Within transition-state theory on ωB97M-V//r2SCAN+rVV10, the reaction O-[C3H9Si]* + AlMe3 → O-AlMe2* + [C3H9Si]Me (AlMe3 = trimethylaluminium) at a full inhibitor layer of (dimethylamino)trimethylsilane (bound by SiMe3(NMe2) + H* → SiC3H9* + C2H7N; 2.8 per nm²) on a-SiO<sub>2</sub> with a surface OH coverage of 4.1 per nm² (1.45 nm² surface unit cell, gas-phase pressure of 10 Pa) (remark: not checked against measurements; one patch of a glass that a learned potential made; the slab has a lower form; with estimated vibrations) is found to have a log10[k(250 °C)/s⁻¹] for the adsorbed precursor state reacting of -8.0. The reaction HfCl4 → HfCl3* + Cl* on hydroxylated m-ZrO<sub>2</sub>(-111) surface (4.5 bridging OH/nm²) (1.33 nm² surface unit cell, gas-phase pressure of 10 Pa) was studied in transition-state theory on HSE06-D3(BJ)//r2SCAN+rVV10 (remark: r2SCAN+rVV10 missed its lab check on sticking probabilities; an unconfirmed saddle; includes a rearrangement of the surface; the saddle may be that of another motion; with estimated vibrations), where its log10[k(250 °C)/s⁻¹] for the adsorbed precursor state reacting equals -0.3. Within transition-state theory on rev-vdW-DF2//r2SCAN+rVV10, the reaction HfCp(NMe2)3 → Hf(C5H5)(NMe2)2* + NMe2* (HfCp(NMe2)3 = (cyclopentadienyl)tris(dimethylamido)hafnium) at a full inhibitor layer of 1-octanethiol (bound by OctSH → C8H17S* + ½ H2; 6.1 per nm²), less one molecule per cell, on bare Cu(111) (1.48 nm² cell, gas at 10 Pa) (remark: not checked against measurements; a lower path may exist; a surface atom is drawn up, over an unknown barrier; an inhibitor lifts off the surface, over an unknown barrier; from a constrained structure, not a true saddle; includes a rearrangement of the surface; the inhibitors move aside, over an unknown barrier; with estimated vibrations) is found to have a log10[k(250 °C)/s⁻¹] for the adsorbed precursor state reacting of -58.9. The reaction [C6H13S]* + Ru(EtCp)2 → EtCp* + [C6H13S]Ru(EtCp) (Ru(EtCp)2 = bis(ethylcyclopentadienyl)ruthenium) at a full inhibitor layer of hexanethiol (bound by HexSH → C6H13S* + ½ H2; 5.7 per nm²), less one molecule per cell, on pristine Ru(0001) (1.57 nm² surface unit cell, gas-phase pressure of 10 Pa) was studied in transition-state theory on optB88-vdW//r2SCAN+rVV10 (remark: not checked against measurements; an inhibitor lifts off the surface, over an unknown barrier; from a constrained structure, not a true saddle; includes a rearrangement of the surface; the top may be a constrained point on the way into the layer; with estimated vibrations), where its log10[k(250 °C)/s⁻¹] for the adsorbed precursor state reacting equals -19.2. Within transition-state theory on rev-vdW-DF2//r2SCAN+rVV10, the reaction phenol → C6H5O* + H* (by C-H scission) on pristine W(110) (1.13 nm² surface unit cell, gas-phase pressure of 10 Pa) (remark: this method missed its lab check on sticking probabilities; with estimated vibrations) is found to have a log10[k(250 °C)/s⁻¹] for the adsorbed precursor state reacting of 5.9. The reaction [C2H5O]* + Ru(EtCp)2 → EtCp* + [C2H5O]Ru(EtCp) (Ru(EtCp)2 = bis(ethylcyclopentadienyl)ruthenium) at a full inhibitor layer of ethanol (bound by EtOH → C2H5O* + ½ H2; 5.9 per nm²), less one molecule per cell, on pristine Mo(110) (1.54 nm² surface unit cell, gas-phase pressure of 10 Pa) was studied in transition-state theory on optB88-vdW//r2SCAN+rVV10 (remark: not checked against measurements; a lower path may exist; from a constrained structure, not a true saddle; the reference layer relaxed to a lower form; with estimated vibrations), where its log10[k(250 °C)/s⁻¹] for the adsorbed precursor state reacting equals -27.0. Within transition-state theory on optB88-vdW//r2SCAN+rVV10, the reaction TiCl4 → TiCl3* + Cl* at a full inhibitor layer of acetylacetone (enol) (bound by Hacac → C5H7O2* + ½ H2; 3.4 per nm²), less one molecule per cell, on pristine TiN(100) (1.78 nm² surface unit cell, gas-phase pressure of 10 Pa) (remark: not checked against measurements; from a constrained structure, not a true saddle; the adsorbed precursor is ionized, so this holds only at about one per cell; the rate leaves out the wait in a deeper state, so may be far too fast; the top may be a constrained point on the way into the layer; with estimated vibrations) is found to have a log10[k(250 °C)/s⁻¹] for the adsorbed precursor state reacting of 10.8. Within transition-state theory on rev-vdW-DF2//r2SCAN+rVV10, the reaction [C4H12NSi]H* + Ru(EtCp)2 → [C4H12NSi]Ru(EtCp)* + EtCpH (Ru(EtCp)2 = bis(ethylcyclopentadienyl)ruthenium) at a full inhibitor layer of bis(dimethylamino)dimethylsilane (bound by SiMe2(NMe2)2 + 2 H* → SiC4H13N* + C2H7N; 2.0 per nm²), less one molecule per cell, on amorphous WO<sub>3</sub> with 4.1 OH/nm² (model of the native oxide on W) (1.46 nm² surface unit cell, gas-phase pressure of 10 Pa) (remark: not checked against measurements; one patch of a glass that a learned potential made; with estimated vibrations) is found to have a log10[k(250 °C)/s⁻¹] for the adsorbed precursor state reacting of -19.7. Within transition-state theory on rev-vdW-DF2//r2SCAN+rVV10, the reaction [C4H10N]* + HfCl4 → Cl* + [C4H10N]HfCl3 at a full inhibitor layer of butylamine (bound by BuNH2 + OH* → C4H10N* + H2O; 4.2 per nm²), less one molecule per cell, on a-HfO<sub>2</sub> with a surface OH coverage of 6.7 per nm² (1.19 nm² surface unit cell, gas-phase pressure of 10 Pa) (remark: not checked against measurements; from a constrained structure, not a true saddle; one patch of a glass that a learned potential made; the constraint may raise the top; the products lie above the transition state; with estimated vibrations) is found to have a log10[k(250 °C)/s⁻¹] for the adsorbed precursor state reacting of 3.6. The reaction Si(nBu)(OH)3 → C4H11O3Si* + H* (by O-H scission; Si(nBu)(OH)3 = butyltrihydroxysilane) on a-Al<sub>2</sub>O<sub>3</sub> with a surface OH coverage of 7.2 per nm² (1.11 nm² surface unit cell, gas-phase pressure of 10 Pa) was studied in transition-state theory on HSE06-D3(BJ)//r2SCAN+rVV10 (remark: r2SCAN+rVV10 missed its lab check on sticking probabilities; crowded by its periodic images; one patch of a glass that a learned potential made; the slab has a lower form), where its log10[k(250 °C)/s⁻¹] for the adsorbed precursor state reacting equals 9.1. Within transition-state theory on rev-vdW-DF2//r2SCAN+rVV10, the reaction O-H* + MoCl5 → O-MoCl4* + HCl at a full inhibitor layer of butanethiol (bound by BuSH + OH* → C4H9S* + H2O; 3.1 per nm²) on amorphous Ta2O5 with 4.7 OH per nm² (1.27 nm² cell, gas at 10 Pa) (remark: not checked against measurements; from a constrained structure, not a true saddle; one patch of a glass that a learned potential made; the reference layer relaxed to a lower form; the slab has a lower form; with estimated vibrations) is found to have a log10[k(400 °C)/s⁻¹] for the adsorbed precursor state reacting of 3.2. Within transition-state theory on optB88-vdW//r2SCAN+rVV10, the reaction SiMe3(NMe2) → SiMe3* + NMe2* (with further changes of bonds; SiMe3(NMe2) = (dimethylamino)trimethylsilane) on Co(0001) surface with a full monolayer of hydrogen adsorbed at fcc sites (0.84 nm² surface unit cell, gas-phase pressure of 10 Pa) (remark: r2SCAN+rVV10 missed its lab check on sticking probabilities; another reaction may be faster; with estimated vibrations) is found to have a log10[k(250 °C)/s⁻¹] for the adsorbed precursor state reacting of -11.9.